Computed values

LaCoP (I41md), +0.8% biaxial strain in the (001) plane | PBEsol+SOC | N(E) within ~0.2 eV of E$_F$: 1.058 states/eV per atom
kotulskite (PdTe) (No. 194), -0.5% biaxial strain in the (0001) plane | N12 | N(E) within ~0.2 eV of E$_F$: 0.506 states/eV per atom | ⟨v$_F$⟩: 5.893 10⁵ m/s | strain energy: 0.657 meV/atom | direction-averaged in-plane stress σ$_{ip}$ (positive for tension): -0.869 GPa
Al2 Sr1 Zn2 (No. 139) | MS-PBEl | N(E) within ~0.2 eV of E$_F$: 0.354 states/eV per atom
PdSi2 (Fm-3m) | DFT (LDA) | N(E) within ~0.2 eV of E$_F$: 0.313 states/eV per atom | ⟨v$_F$⟩: 7.659 10⁵ m/s